First-principles data

crystal; symmetry; system; theory; remark; result
magnesium metavanadate; C2/c; Cu_{Mg}, substitution level 1/4; DFT-PBEsol; -; substitution energy 5.22 eV
Al6La2Pd(10-10); P-3m1; thickness t = 5.2 Å; DFT-HSE06; doubtful: it includes the strain energy of another functional's geometry; surface energy γ 0.98 J/m²
CdMg3S2Se2; Cmm2; -; DFT-HSE06; -; "calculated width of the largest electronic gap close to EF 3.182 eV; calculated HOMO-LUMO energy gap ΔEHL 3.182 eV"
Au8Pd3; C2/m; -; r²SCAN+D3(BJ); -; average DOS within approximately ±0.4 eV of the Fermi level 0.282 states/eV per atom
Hf2N2Se; P63/mmc; -; DFT-r2SCAN; -; E_form -1.90 eV/atom
Pd5Se2Sn; -; isolated sheet; DFT-PBEsol; -; work function φ 4.76 eV
LiAuC2; P-6m2; (11-20) surface, 13.1 Å film; HISS+SOC; doubtful: it includes the strain energy of another functional's geometry; surface energy γ 0.26 J/m²
RhRu15; Amm2; neutral Rh_{Ru} (site 11 of 11), Ru-rich environment, 48 atoms per supercell; DFT-r2SCAN; -; energy of formation 0.10 eV
As7Ga2In6Sb; Cm; neutral As_{Ga} (site 2 of 2), 48-site supercell, all Δμ = 0 relative to the elemental phases; DFT-HSE06; doubtful: it includes the strain energy of another functional's geometry; energy of formation 1.87 eV
CoHfMoTi; F-43m; neutral Vac_{Ti}, 32-site supercell; DFT-r2SCAN; doubtful; "spin polarization around the Fermi energy -10.17 %; maximum local spin moment 1.127 μB"
Al2InSb3; Pm; neutral In_{Al} (site 1 of 4), 48-site supercell, all Δμ = 0 relative to the elemental phases; DFT-HSE06; doubtful: it includes the strain energy of another functional's geometry; energy of formation 0.17 eV
Ge2LaNi2Zr; P-3m1; -; DFT-r2SCAN; -; "unit-cell parameter a 4.188 angstrom; cell parameter along the c axis 7.260 angstrom; mass per unit volume 7.418 g/cm3; average nearest-neighbor distance ⟨dNN⟩ 2.610 angstrom; minimum interatomic distance 2.433 angstrom"
Ta3Ni4; I4/mmm; (100) surface, 7.8 Å film; SOGGA; -; work function φ 4.08 eV
F5Fr2OV(1 0 0); I4mm; thickness t = 12.7 Å; HISS+SOC; -; EA 3.95 eV
B2LaNRh2; I4/mmm; Cl_{N}, substitution level 1/5; DFT-r2SCAN; -; "unit-cell parameter a 3.910 angstrom; cell parameter along the c axis 10.34 angstrom; doped-site bond distance d_avg, averaged over the 2 nearest neighbours 2.347 angstrom; ΔV_atom/V_atom 4.755 %"
β-indium(II) selenide; P63/mmc; Co_{Se}, 25% Co substitution; PBEsol0; doubtful; "cell spin magnetic moment 0.000 μB; maximum local spin moment 0.000 μB"
CaO8P2Sr2; R-3m; -; DFT (LDA); doubtful: it includes the strain energy of another functional's geometry; E_form -3.20 eV/atom
Ir3Mo; P63/mmc; Ag_{Ir}, substitution level 1/18; DFT-r2SCAN; -; substitution energy 2.22 eV
AuCu2In4(1 0 0); C2/m; thickness t = 7.1 Å; DFT-r2SCAN; doubtful: the k-mesh, or the interpolation on it, may be too coarse; work function φ 4.09 eV
Cu5Ni5Sc2; Pmmm; La_{Sc} (next to 10 Cu and 8 Ni), substitution level 1/4; DFT-r2SCAN; -; "unit-cell parameter a 3.938 angstrom; lattice parameter b 4.865 angstrom; cell parameter along the c axis 8.397 angstrom; doped-site bond distance d_avg, averaged over the 18 nearest neighbours 3.078 angstrom; ΔV_atom/V_atom 3.123 %"
Mg3Se2Te; Cc; (010) surface, 13.0 Å film; DFT-HSE06; -; calculated minimum vertical band gap 3.393 eV
Na3Sr3P2Sb; P-62m; -; DFT-r2SCAN; -; E_form -0.98 eV/atom
Hf2Se5Te3Ti2; Pm; isolated sheet, 3-layer; r²SCAN+D3(BJ); -; "average nearest-neighbor distance ⟨dNN⟩ 2.633 angstrom; distance between the outermost atomic planes 16.57 angstrom; average spacing between neighboring layers 6.471 angstrom"
C2Hf4SbTe; P-6m2; B_{C}, substitution level 1/8; DFT-r2SCAN; -; average DOS within approximately ±0.4 eV of the Fermi level 0.337 states/eV per atom
Cd2MgSTe2; Cm; -; DFT-r2SCAN; -; E_form -0.83 eV/atom
NbNiTe5; P21/m; Co_{Ni}, substitution level 1/4; r²SCAN+rVV10; -; "unit-cell parameter a 3.673 angstrom; lattice parameter b 15.16 angstrom; cell parameter along the c axis 6.887 angstrom; doped-site bond distance d_avg, averaged over the 6 nearest neighbours 2.540 angstrom; ΔV_atom/V_atom -0.749 %"
CaLaPt4Sn2; P-6m2; -; r²SCAN+SOC; -; average DOS within approximately ±0.4 eV of the Fermi level 0.480 states/eV per atom
Fe2Ru2V3; -; (0001)-oriented slab, thickness ≈ 12 Å, indices referred to the ordered cell, Cu substituted for the outermost Fe; DFT-PBEsol; -; "average nearest-neighbor distance ⟨dNN⟩ 2.434 angstrom; distance between the outermost atomic planes 10.81 angstrom; nearest-neighbour distance from a substitution site to the rest of the slab 2.463 angstrom"
Be2MgS5Zn2; R3m; Al_{Zn} (site 2 of 2), substitution level 1/6; DFT-r2SCAN; -; substitution energy 1.47 eV
Ba4Ge8In2PbPt4Sn; I4mm; -; DFT-r2SCAN; -; "average DOS within approximately ±0.4 eV of the Fermi level 0.350 states/eV per atom; E_mix (ref. Ba2Pt2InSnGe4 and Ba2Pt2InPbGe4, both P4mm) 0.018 meV atom⁻¹"
HfS2Te2Zr; -; isolated sheet; vdW-DF2; -; work function φ 5.28 eV
Ag4Zn3; I4/mmm; -; DFT-PBEsol; -; lowest Γ-point phonon frequency excluding acoustic modes (imaginary reported as negative) 66.16 cm-1